Computed values

compound & space group & case & method & remark & result \\
\hline
tantalum disulphide & - & ultrathin sheet, parallel-stacked bilayer, S on top of S & r2SCAN+D3(BJ) & - & electronic DOS in a window of about ±0.2 eV centered on the Fermi energy 0.510 states/eV per atom; bilayer binding energy 0.302 J/m^2 \\
trigonal GaAlNAs & P3m1, trigonal & - & AM05 & - & electronic DOS in a window of about ±0.4 eV centered on the Fermi energy 0.144 states/eV per atom \\
monoclinic BaCaZrNbO₆ & Cm, monoclinic & (1,1) superlattice & PBE & doubtful & electronic DOS in a window of about ±0.4 eV centered on the Fermi energy 0.212 states/eV per atom \\
tetragonal Fe₄Co intermetallic & I4/m, tetragonal & - & WC & - & net magnetic moment μ 2.24 Bohr magnetons per atom \\
HfMoCN & P-3m1 & 4 + 4 superlattice & PET-OMAD-S (machine-learned potential) & - & formation enthalpy -0.59 eV/atom \\
trigonal HfZrS₂TeSe & P3m1, trigonal & (2,2) superlattice & LDA (VWN) & - & calculated band gap 0.00 eV \\
MoSTe & - & sheet & optB88-vdW & doubtful & VBM depth below vacuum 4.41 eV \\
orthorhombic AuAgIn₂ intermetallic & Pmma, orthorhombic & - & PBEsol & - & volume 21.9 Å3/atom \\
AgSn & R-3m & - & PBE & - & calculated band gap 0.00 eV \\
SiSSe & - & ultrathin sheet & LDA & doubtful & VBM depth below vacuum 6.04 eV \\
Sb2Te3 & - & sheet, two layers, turned 180°, Te over Sb & r²SCAN & doubtful & EA 4.15 eV \\
trigonal TaNb₅C₃N₃ & P31m, trigonal & (1,1) superlattice & PBE & doubtful: it includes the strain energy of another functional's geometry & formation enthalpy -0.90 eV/atom \\